Computed values

At the MS2 level, tetragonal BrFNa2 (space group P4/mmm, tetragonal) (remark: doubtful: it includes the strain energy of another functional's geometry) shows a mixing energy relative to NaF and NaBr in the Fm-3m structure of 212.8 meV atom⁻¹.